- Ti2Ir2Sn in P4/mbm, neutral Sn vacancy, 30-atom cell: r2SCAN+SOC density of states within about 0.4 eV of the Fermi energy 0.494 states/eV per atom
- Zr₂N₂Te in #164, neutral tellurium vacancy, supercell size: 30 atoms: SCAN density of states within about 0.4 eV of the Fermi energy 0.189 states/eV per atom
- BaPtAl₆ in #123, neutral aluminum self-interstitial, supercell size: 32 atoms: PBEsol density of states within about 0.4 eV of the Fermi energy 0.315 states/eV per atom
- discandium carbide in #164, cobalt-on-scandium substitution, 1/18 substitution: HSE06 density of states within about 0.4 eV of the Fermi energy 0.416 states/eV per atom
- L10 NbIr, lutetium-on-niobium substitution, 1/16 substitution: r2SCAN+SOC density of states within about 0.4 eV of the Fermi energy 0.811 states/eV per atom
- Pd₃Ni₇ in #187: WC density of states within about 0.4 eV of the Fermi energy 1.625 states/eV per atom, spin polarization near the Fermi level -61.82 %, largest local spin magnetic moment μ_spin 0.773 μ_B
- TiPtAl in #194: r2SCAN density of states within about 0.4 eV of the Fermi energy 0.680 states/eV per atom
- RuPt₂O₆ in #162: r2SCAN+rVV10 density of states within about 0.4 eV of the Fermi energy 0.302 states/eV per atom, spin polarization near the Fermi level -90.85 %, largest local spin magnetic moment μ_spin 1.224 μ_B
- Hf₂Cu₃Ga in #69: r2SCAN+SOC density of states within about 0.4 eV of the Fermi energy 0.647 states/eV per atom
- Zr₃TiTe₈ in #166: LDA density of states within about 0.4 eV of the Fermi energy 0.390 states/eV per atom
- Hf₂TiSi₂ in #12: TM density of states within about 0.4 eV of the Fermi energy 0.634 states/eV per atom
- Zr₅Te₄ in #87: OFR2 density of states within about 0.4 eV of the Fermi energy 0.679 states/eV per atom
- TaW₂N₃ in #156, neutral tungsten vacancy (site 3 of 4), supercell size: 48 atoms: PBEsol density of states within about 0.4 eV of the Fermi energy 0.522 states/eV per atom
- La₂ZrRh₄Sb₃ in #115, neutral antimony vacancy (4-fold site), supercell size: 30 atoms: r2SCAN+SOC density of states within about 0.4 eV of the Fermi energy 0.689 states/eV per atom
- U₂Fe₂Sn in #127, indium-on-tin substitution, 25% In doping: HISS (remark: doubtful: the average over energy may be far from the value at the Fermi level itself, and can even change the other way) density of states within about 0.4 eV of the Fermi energy 0.474 states/eV per atom
- Ti₂MoPd in #123, tungsten-on-molybdenum substitution, 1/8 substitution: MS0 density of states within about 0.4 eV of the Fermi energy 0.697 states/eV per atom
- Hf₄S₄SeTe₃ in #156: r2SCAN+SOC density of states within about 0.4 eV of the Fermi energy 0.226 states/eV per atom
- SrWGaO₅ in #15, vanadium-on-tungsten substitution, 1/4 substitution: v2-sregTM density of states within about 0.4 eV of the Fermi energy 0.264 states/eV per atom, spin polarization near the Fermi level 12.54 %, net spin magnetic moment per cell 2.059 μ_B, largest local spin magnetic moment μ_spin 1.572 μ_B
- Mg₆LaCu₂ in #123, neutral magnesium vacancy (site 3 of 3), supercell size: 72 atoms: r2SCAN density of states within about 0.4 eV of the Fermi energy 0.524 states/eV per atom
- platinum monoboride in #166, gallium-on-boron substitution, 1/14 substitution: r2SCAN+SOC density of states within about 0.4 eV of the Fermi energy 0.255 states/eV per atom
- Ba₃Hf₂BiO₉ in #147, yttrium-on-barium substitution (site 2 of 2), 1/9 substitution: optB88-vdW (remark: doubtful: the average over energy may be far from the value at the Fermi level itself, and can even change the other way) density of states within about 0.4 eV of the Fermi energy 0.177 states/eV per atom
- Pt₅Cu₆Zn in #71: vdW-DF-C09 (remark: doubtful: the average over energy may be far from the value at the Fermi level itself, and can even change the other way) density of states within about 0.4 eV of the Fermi energy 0.621 states/eV per atom
- RuNi3Si8 in Fmmm, neutral Ni interstitial, 24-atom cell: PBEsol density of states within about 0.4 eV of the Fermi energy 0.233 states/eV per atom
- La₂AgSi₃ in #69, neutral lanthanum vacancy (next to 2 Ag and 10 Si), supercell size: 24 atoms: r2SCAN+SOC density of states within about 0.4 eV of the Fermi energy 0.423 states/eV per atom
- Nb₃Te₄ in #176, gold-on-niobium substitution, 16.7% Au doping: r2SCAN+D3(BJ) density of states within about 0.4 eV of the Fermi energy 0.443 states/eV per atom
- YIrZn in #157, gadolinium-on-yttrium substitution, 1/9 substitution: HSE06 density of states within about 0.4 eV of the Fermi energy 0.383 states/eV per atom, spin polarization near the Fermi level 2.26 %, net spin magnetic moment per cell 7.115 μ_B, largest local spin magnetic moment μ_spin 7.082 μ_B
- Sc₈CN₃S₃ in #166: PBEsol density of states within about 0.4 eV of the Fermi energy 0.354 states/eV per atom
- PdCu₅ in #65: HSE06 density of states within about 0.4 eV of the Fermi energy 0.227 states/eV per atom
- WTiMo₂S₈ in #25, neutral molybdenum self-interstitial, supercell size: 24 atoms: r2SCAN+D3(BJ)-ATM+SOC (remark: doubtful: the cells may differ in a second way, such as a distortion that only some of them made, so their differences needn't come from the stated change) density of states within about 0.4 eV of the Fermi energy 0.296 states/eV per atom
- Ni₆Ge₂Si in #189, copper-on-nickel substitution (13-fold site), 1/18 substitution: r2SCAN (remark: doubtful: it relaxed to a cell whose proportions differ from the given one's by over 8%) density of states within about 0.4 eV of the Fermi energy 0.264 states/eV per atom
- La₆RhSb₂ in #157: r2SCAN density of states within about 0.4 eV of the Fermi energy 1.180 states/eV per atom
- ScFeC₂ in #129, molybdenum-on-iron substitution, 1/8 substitution: r2SCAN density of states within about 0.4 eV of the Fermi energy 0.415 states/eV per atom, spin polarization near the Fermi level -22.06 %, net spin magnetic moment per cell 9.164 μ_B, largest local spin magnetic moment μ_spin 1.790 μ_B